DFT results

Cr on Hf's site in monoclinic HfO2 [P21/c] (charge -1, spin 3/2, about C1 symmetry) was studied in DD-PBE0 on HSE06 geometries, where its net spin on all the Cr atoms equals 2.88 electrons, its net spin on all the Hf atoms equals 0.02 electrons and its net spin on all the O atoms equals 0.10 electrons.
Within DD-PBE0 on HSE06 geometries, interstitial chromium in diamond cubic Si [Fd-3m, no. 227] (q = +1, S = 5/2, approximately T_d symmetry) is found to have a net spin on all the Cr atoms of 3.68 electrons and a net spin on all the Si atoms of 1.32 electrons.
Within DFT-HSE06, a chromium atom occupying a silicon lattice site in beta-Si3N4 (charge state 0, S = 1, approximately Cs symmetry) is found to have a net spin on all the Cr atoms of 1.92 electrons, a net spin on all the N atoms of 0.03 electrons and a net spin on all the Si atoms of 0.05 electrons.
A chromium atom occupying a gallium lattice site in wurtzite GaN [P6_3mc, no. 186] (spin-3/2 center with charge 0 and roughly C1 symmetry) was studied in DD-PBE0 on HSE06 geometries, where its net spin on all the Cr atoms equals 2.79 electrons, its net spin on all the Ga atoms equals 0.10 electrons and its net spin on all the N atoms equals 0.10 electrons.
A chromium atom occupying a silicon lattice site in α-quartz SiO2 (spin-3/2 center with charge -1 and roughly C2 symmetry) was studied in DD-PBE0 on HSE06 geometries, where its net spin on all the Cr atoms equals 2.78 electrons, its net spin on all the O atoms equals 0.19 electrons and its net spin on all the Si atoms equals 0.03 electrons.